Calculated properties

- CuMnCl3 (space group R-3): r2SCAN+U density 3.40 g/cm³, energy above competing phases 10 meV/atom